crystal & space group & system & theory & result \\
\hline
La$_2$GeTe & R-3m, no. 166 & - & HSE & density 6.06 g/cm³; energy above competing phases -7 meV/atom \\
IrCu & P63/mmc & no spin & r²SCAN & density 16.19 g/cm³; cohesive energy 5.43 eV/atom; states at Fermi level 0.784 per eV per atom \\
YRhAuSi & Cmcm, no. 63 & - & GGA-PBEsol & density 9.46 g/cm³; energy above competing phases 32 meV/atom; states at Fermi level 0.52 per eV per atom \\
AgPaO3 & R-3c & - & r²SCAN & density 8.67 g/cm³; energy above competing phases 10 meV/atom; cohesive energy 6.28 eV/atom \\
Zr$_2$SiAs & P6$_3$/mmc, no. 194 & - & r²SCAN & density 5.77 g/cm³; energy above competing phases 176 meV/atom; cohesive energy 5.70 eV/atom; states at Fermi level 0.50 per eV per atom \\
LiScIr4Si4 & P4/mmm & - & GGA-PBEsol & density 9.96 g/cm³; energy above competing phases 51 meV/atom; states at Fermi level 0.35 per eV per atom \\
Y3AlO6 & R-3 & - & r²SCAN & density 4.96 g/cm³; energy above competing phases 59 meV/atom; cohesive energy 7.00 eV/atom \\
AgBiCu$_{15}$Ga$_8$Al$_7$Te$_{32}$ & P-4, no. 81 & - & HSEsol & density 5.80 g/cm³; energy above competing phases 17 meV/atom \\